Calculated properties

Fe1 La1 N1 Sn1 (space group #129) | PBEsol | electronic density of states near the Fermi level (within about 0.4 eV): 0.453 states/eV per atom | spin polarization near EF: -20.96 % | largest atomic spin magnetic moment: 2.191 Bohr magnetons
Br1 I2 La1, S replacing Br in a sheet, 1/8 substitution | HSE06 (remark: doubtful) | largest atomic spin magnetic moment: 0.709 Bohr magnetons
Co3 Ni4 Pt2, (100) surface slab, about 11 Å thick, orientation given in the ordered crystal's axes, with copper in place of the outermost nickel | r2SCAN | E_vac − EF: 4.76 eV
In1 Ti3(110) (space group #225), 4.6-Å-thick slab | AM05 (remark: doubtful: the cells may differ in a second way, such as a distortion that only some of them made, so their differences needn't come from the stated change) | magnetic moment per atom: 0.00 μB/atom
B1 Ga2 N3(100) (space group #44), 8.8-Å-thick slab | HSE12s | VBM depth below vacuum: 6.18 eV
UMnO4 (space group Imma) | PBEsol | largest atomic spin magnetic moment: 4.114 Bohr magnetons
Hf1 Ni2 Te3(001) (space group #12), 14.2-Å-thick slab | r2SCAN | electronic density of states near the Fermi level (within about 0.2 eV): 0.848 states/eV per atom
Pt4 V1 (space group #87) | rMS-RPBEl | electronic density of states near the Fermi level (within about 0.2 eV): 1.192 states/eV per atom
Au5 Cr1 (space group #65), neutral Cr vacancy, 24-atom simulation cell | HSE06 | electronic density of states near the Fermi level (within about 0.4 eV): 0.259 states/eV per atom | spin polarization near EF: -6.55 % | net magnetic moment of the simulation cell (spin only): 4.707 Bohr magnetons | largest atomic spin magnetic moment: 4.080 Bohr magnetons
Co3 Fe2 Ga1(101̄0) (space group #164), 10.3-Å-thick slab | LDA | E_vac − EF: 4.40 eV
In2 O6 Sn1 Sr1 (space group #146), Ba replacing Sr, 1/4 substitution | B1WC | computed largest gap near EF: 2.610 eV | computed HOMO-LUMO gap: 2.610 eV
Cd1 Hg1 Mg4 Se8 Zn2 (space group #6) | PBEsol | volume: 25.8 Å3/atom
Na2TiF6 (space group P-31m) | r2SCAN+D3(BJ)-ATM | computed largest gap near EF: 5.519 eV | computed HOMO-LUMO gap: 5.519 eV
Ca2 Ga3 In1 Zn4 (space group #115) | r2SCAN | electronic density of states near the Fermi level (within about 0.4 eV): 0.319 states/eV per atom
Si2 Ta1 (space group #153), Ir replacing Ta, 1/9 substitution | r2SCAN+rVV10 | electronic density of states near the Fermi level (within about 0.4 eV): 0.254 states/eV per atom
SnSi4C5 (space group Cm), Al substituting for Si (site 1 of 4), 1 in 12 | MACE-MPA-0 (machine-learned potential) | energy of substitution: 0.22 eV
AgCu2 (space group I4/mmm), (101) surface, 10.6 Å film | PBEsol | surface energy per unit area: 1.49 J/m²
Co1 Cu3 Ni3(112̄0) (space group #160), 6.2-Å-thick slab | r2SCAN | electronic density of states near the Fermi level (within about 0.2 eV): 0.753 states/eV per atom | spin polarization near EF: -60.76 % | largest atomic spin magnetic moment: 2.121 Bohr magnetons
C15 TiCo₂ (space group #227), Pb replacing Co, 1/16 substitution | LDA | electronic density of states near the Fermi level (within about 0.4 eV): 1.557 states/eV per atom | net magnetic moment of the simulation cell (spin only): 0.005 Bohr magnetons | largest atomic spin magnetic moment: 0.001 Bohr magnetons
Se3 Te1 W2 (space group #1), S replacing Se (site 5 of 6), 1/12 substitution | HSE06+D3(BJ) | energy of substitution: -0.53 eV
Nb1 S10 W4 (space group #8), neutral S vacancy (site 3 of 10), pure-element reservoirs, 30-atom supercell | r2SCAN-L (remark: doubtful: it includes the strain energy of another functional's geometry) | E_form: 3.03 eV
Fe4 Nb1 Pd1 (space group #216) | PBEsol+DMFT | maximum long-time d-shell magnetic moment in the paramagnetic phase: 1.414 Bohr magnetons | max. instantaneous d moment: 2.209 Bohr magnetons
As2 Ge1 Ni5, (001) surface slab, about 11 Å thick, orientation given in the ordered crystal's axes, with bismuth in place of the outermost arsenic | r2SCAN | electronic density of states near the Fermi level (within about 0.2 eV): 0.537 states/eV per atom
Ir4 Pd1 Sc5(110) (space group #123), 4.5-Å-thick slab | BEEF-vdW | E_vac − EF: 3.93 eV
Na2 O2 Sr1(112̄0) (space group #164), 5.6-Å-thick slab | HSE06 | computed direct gap Eg,dir: 2.661 eV
Mo1 Pd1 Ta2 (space group #123) | PET-OMat-S (machine-learned potential) | volume: 16.9 Å3/atom
Al7 Y3 Zn2 (space group #12) | HSE06 | electronic density of states near the Fermi level (within about 0.4 eV): 0.294 states/eV per atom
MnFeSi (space group P-62m) | PBEsol | bulk elastic modulus: 194 GPa
Cd5 S1 Se3 Te1 (space group #160) | r2SCAN | electron band mass: 0.09 m_0
Au1 Ir2 Si2 (space group #139) | HISS | electronic density of states near the Fermi level (within about 0.4 eV): 0.135 states/eV per atom
C3 Cr1 Ta1 Zr1(010) (space group #44), 4.5-Å-thick slab | r2SCAN+rVV10 | surface energy per unit area: 1.89 J/m²
Ba1 Bi4 In1 (space group #216) | r2SCAN+SOC | enthalpy of formation: -0.29 eV per atom